When a Si dangling bond (backed by three Si, a centre of the Pb family) with added Cl near the interface of SiO2 on Si0.75Ge0.25(110) coherently strained to Si (located in Si0.75Ge0.25, interface 1 at a distance of 1.0 Å) is calculated with HSE06 (remark: one site in one model; the site was built around H, so may be tight; a lower structure may be missing; not checked against measurements), the energy released on binding a free Cl atom, with the defect in charge state 0 both before and after is 3.72 eV, the Cl binding energy Eb (free-atom reference, EF at the Si0.75Ge0.25 VBM, positive = bound) is 3.72 eV, the binding energy relative to an isolated Cl atom with the Fermi level at midgap of Si0.75Ge0.25 (positive = bound) is 3.72 eV and the E_bind(Cl) (isolated-atom reference, exothermic positive, EF = E_CBM of Si0.75Ge0.25) is 3.47 eV. When a V_O–Cl complex near the Al2O3/Al0.25Ga0.75N(0001) interface (a-Al2O3/Al0.25Ga0.75N(0001) Ga-face, interface 1, 0.8 Å into the a-Al2O3) is calculated with HISS (remark: one site in one model; not checked against measurements), the energy released on binding a free Cl atom, with the defect in charge state +1 both before and after is 3.01 eV and the E_bind(Cl) (isolated-atom reference, exothermic positive, EF = E_CBM of Al0.25Ga0.75N) is 1.26 eV.